Si27As4 in I-43m, wavelength: 850, thickness: 600, diameter: 5, bias: 1.2, gap: HSE06, bands: hse06
functional: a photodiode's simulation (drift-diffusion, with HSE06's gap and carriers and r2SCAN's spectrum)
photodiode bandwidth: 82.46 GHz
quantum efficiency at 850 nm: 26 %
bandwidth-efficiency product: 21.77 GHz
saturation current density: 35968.1 A/cm²

spinel cadmium aluminate, wavelength: 213, thickness: 1000, diameter: 30, bias: 2, gap: HSE06, bands: semilocal, hole mobility: 2
functional: a photodiode's simulation (drift-diffusion from r2SCAN and HSE06, with an input set by hand)
remark: with an input set by hand
photodiode bandwidth: 27.25 GHz
quantum efficiency at 213 nm: 100 %
bandwidth-efficiency product: 27.25 GHz
saturation current density: 3093.8 A/cm²

CsZnInAs2 in I-4m2
functional: a photodiode's simulation (drift-diffusion, with HSE06's gap and carriers and r2SCAN's spectrum)
photodiode bandwidth: 2.03 GHz
bandwidth-efficiency product: 0.74 GHz
saturation current density: 630.3 A/cm²
quantum efficiency at 850 nm: 37 %

Y2CS in P6_3/mmc
functional: a photodiode's simulation (drift-diffusion, with HSE06's gap and carriers and r2SCAN's spectrum)
photodiode bandwidth: 39.97 GHz
bandwidth-efficiency product: 39.96 GHz
saturation current density: 14729.7 A/cm²
quantum efficiency at 850 nm: 100 %

HgGaAsBr2 in Fddd, wavelength: 355, thickness: 2000, diameter: 80, bias: 5, gap: HSE06, bands: semilocal
functional: a photodiode's simulation (drift-diffusion, with HSE06's gap and AMSET on r2SCAN's bands)
photodiode bandwidth: 4.56 GHz
quantum efficiency at 355 nm: 100 %
bandwidth-efficiency product: 4.56 GHz
saturation current density: 294.4 A/cm²

potassium uranate (K2UO4) in I4/mmm
functional: a photodiode's simulation (drift-diffusion, with HSE06's gap and AMSET on r2SCAN's bands)
photodiode bandwidth: 0.25 GHz
bandwidth-efficiency product: 0.25 GHz
saturation current density: 17.7 A/cm²
quantum efficiency at 248 nm: 100 %

Ba4SrO5 in Cmcm, wavelength: 248, thickness: 2000, diameter: 80, bias: 5, gap: HSE06, bands: semilocal
functional: a photodiode's simulation (drift-diffusion, with HSE06's gap and AMSET on r2SCAN's bands)
photodiode bandwidth: 1.18 GHz
quantum efficiency at 248 nm: 100 %
bandwidth-efficiency product: 1.18 GHz
saturation current density: 527.1 A/cm²

TiSi39C40 in Cm, wavelength: 355, thickness: 2000, diameter: 80, bias: 5, gap: HSE06, bands: semilocal
functional: a photodiode's simulation (drift-diffusion, with HSE06's gap and AMSET on r2SCAN's bands)
photodiode bandwidth: 10.51 GHz
quantum efficiency at 355 nm: 65 %
bandwidth-efficiency product: 6.79 GHz
saturation current density: 1387.2 A/cm²

t-zirconia
functional: a photodiode's simulation (drift-diffusion, with HSE06's gap and AMSET on r2SCAN's bands)
photodiode bandwidth: 4.38 GHz
bandwidth-efficiency product: 4.38 GHz
saturation current density: 2870.1 A/cm²
quantum efficiency at 193 nm: 100 %

cubic perovskite barium zirconate, wavelength: 243, thickness: 2000, diameter: 80, bias: 5, gap: HSE06, bands: semilocal
functional: a photodiode's simulation (drift-diffusion, with HSE06's gap and AMSET on r2SCAN's bands)
photodiode bandwidth: 1.91 GHz
quantum efficiency at 243 nm: 100 %
bandwidth-efficiency product: 1.91 GHz
saturation current density: 1131.5 A/cm²

CuBS2 in Pna21, wavelength: 355, thickness: 2000, diameter: 80, bias: 5, gap: HSE06, bands: semilocal
functional: a photodiode's simulation (drift-diffusion, with HSE06's gap and AMSET on r2SCAN's bands)
remark: for evenly absorbed light, since the calculation absorbs none
photodiode bandwidth: 9.16 GHz
saturation current density: 1020.0 A/cm²

SrGa2Si2As2 in R-3m, wavelength: 850, thickness: 1000, diameter: 20, bias: 1, gap: HSE06, bands: hse06
functional: a photodiode's simulation (drift-diffusion, with HSE06's gap and carriers and r2SCAN+rVV10's spectrum)
photodiode bandwidth: 19.12 GHz
quantum efficiency at 850 nm: 70 %
bandwidth-efficiency product: 13.30 GHz
saturation current density: 1850.6 A/cm²

hafnium tungstate (HfW2O8) in C2/c, wavelength: 193, thickness: 1200, diameter: 40, bias: 3, gap: HSE06, bands: semilocal
functional: a photodiode's simulation (drift-diffusion, with HSE06's gap and AMSET on r2SCAN's bands)
photodiode bandwidth: 1.70 GHz
quantum efficiency at 193 nm: 100 %
bandwidth-efficiency product: 1.70 GHz
saturation current density: 286.9 A/cm²

Al32O47 in C2, wavelength: 193, thickness: 2000, diameter: 50, bias: 3, gap: HSE06, bands: semilocal
functional: a photodiode's simulation (drift-diffusion, with HSE06's gap and AMSET on r2SCAN's bands)
photodiode bandwidth: 12.80 GHz
bandwidth-efficiency product: 12.80 GHz
saturation current density: 989.4 A/cm²

Tl2HgS4 in I-42m, wavelength: 940, thickness: 800, diameter: 10, bias: 2.8, gap: HSE06, bands: hse06
functional: a photodiode's simulation (drift-diffusion, with HSE06's gap and carriers and r2SCAN+rVV10's spectrum)
photodiode bandwidth: 20.88 GHz
quantum efficiency at 940 nm: 95 %
bandwidth-efficiency product: 19.81 GHz
saturation current density: 8156.6 A/cm²

h-magnesium oxide in P6_3/mmc, wavelength: 213, thickness: 1000, diameter: 30, bias: 2, gap: HSE06, bands: semilocal
functional: a photodiode's simulation (drift-diffusion, with HSE06's gap and AMSET on r2SCAN's bands)
photodiode bandwidth: 29.44 GHz
quantum efficiency at 213 nm: 97 %
bandwidth-efficiency product: 28.51 GHz
saturation current density: 4653.1 A/cm²